crystal & symmetry & system & theory & remark & result & experiment \\
\hline
hexagonal Sc$_{2}$In & P6$_{3}$/mmc & under biaxial strain of +1% in the (11$\bar{2}$0) plane & PBEsol & - & density of states within about 0.2 eV of the Fermi energy 1.376 states/eV per atom; E$_{strained}$ − E$_{unstrained}$ 1.775 meV/atom; mean in-plane stress σ$_{∥}$ (positive = tensile) 1.257 GPa & - \\
cubic InAlO$_{3}$ & Pm$\bar{3}$m & using the YAlO$_{3}$ cell parameters & PBEsol & - & density of states within about 0.2 eV of the Fermi energy 0.231 states/eV per atom & - \\
trigonal BaCd$_{2}$Sb$_{2}$ & P$\bar{3}$m1 & - & PBEsol & doubtful & density of states within about 0.2 eV of the Fermi energy 0.047 states/eV per atom & - \\
trigonal AuBiSe$_{2}$ & P3m1 & pressurized to 4 GPa & PBEsol & - & density of states within about 0.2 eV of the Fermi energy 0.351 states/eV per atom & - \\
monoclinic TaCu & C2/m & uniaxially strained by -1.5% along [100] & PBE & - & density of states within about 0.2 eV of the Fermi energy 0.734 states/eV per atom & - \\
VCoB2 & I-4m2 & on the lattice of MnCoB2 & PBE & - & density of states within about 0.2 eV of the Fermi energy 0.456 states/eV per atom & - \\
B2 NiAl & Pm-3m & +4.5% shear strain between [110] and [001] & PBEsol & - & density of states within about 0.2 eV of the Fermi energy 0.411 states/eV per atom; ⟨v$_{F}$⟩ 7.318 10⁵ m/s; E$_{strained}$ − E$_{unstrained}$ 9.404 meV/atom; shear stress σ$_{s}$ 5.730 GPa & - \\
tetragonal Ba$_{2}$TiNbO$_{6}$ & P4/mmm & using the Sr$_{2}$TiNbO$_{6}$ cell parameters & SCAN & doubtful: the k-mesh, or the interpolation on it, may be too coarse & density of states within about 0.2 eV of the Fermi energy 0.186 states/eV per atom & - \\
B2 HfRu & - & - & PBEsol & - & density of states within about 0.2 eV of the Fermi energy 0.228 states/eV per atom; ⟨v$_{F}$⟩ 7.347 10⁵ m/s; Hill-averaged shear modulus G$_{H}$ 105.0 GPa; Hill Young's modulus E$_{H}$ 271.3 GPa; C$_{11}$ 406.5 GPa; C$_{12}$ 121.7 GPa & - \\
Ta3Nb2C5 & Cm & +1% uniaxial strain along [001] & optB88-vdW & - & density of states within about 0.2 eV of the Fermi energy 0.799 states/eV per atom & - \\
L10 CoPt & P4/mmm & - & PBE & - & density of states within about 0.2 eV of the Fermi energy 1.139 states/eV per atom; ⟨v$_{F}$⟩ 3.794 10⁵ m/s; spin polarisation in the vicinity of the Fermi level -64.51 %; Hill-averaged shear modulus G$_{H}$ 108.8 GPa; Hill Young's modulus E$_{H}$ 280.1 GPa; C$_{11}$ 424.1 GPa & CoPt (phase not stated): Young's modulus = 196.13 GPa (tempered after quenching, partly ordered) \\
breithauptite (nickel monoantimonide) & - & - & rSCAN & - & density of states within about 0.2 eV of the Fermi energy 0.449 states/eV per atom; ⟨v$_{F}$⟩ 6.642 10⁵ m/s & - \\
orthorhombic ordered TiSi$_{0.5}$Ge$_{0.5}$ & Pmma & under biaxial strain of +4.5% in the (100) plane & PBEsol & - & density of states within about 0.2 eV of the Fermi energy 0.420 states/eV per atom; E$_{strained}$ − E$_{unstrained}$ 20.66 meV/atom; mean in-plane stress σ$_{∥}$ (positive = tensile) 5.072 GPa & - \\
hexagonal ordered Zr$_{0.5}$Ti$_{0.5}$N & P$\bar{6}$m2 & - & r2SCAN & - & density of states within about 0.2 eV of the Fermi energy 0.281 states/eV per atom & - \\
TaWS$_{2}$Se$_{2}$ & - & sheet, +1% in-plane biaxial strain & PBEsol & - & density of states within about 0.2 eV of the Fermi energy 0.463 states/eV per atom; E$_{strained}$ − E$_{unstrained}$ 2.712 meV/atom; average in-plane stress (tensile positive) 1.506 N/m & - \\
monoclinic Li$_{2}$NiAlO$_{4}$ & C2/m & - & optB88-vdW & - & density of states within about 0.2 eV of the Fermi energy 0.252 states/eV per atom; spin polarisation in the vicinity of the Fermi level 99.95 %; largest local spin magnetic moment μ$_{spin}$ 0.746 Bohr magnetons & - \\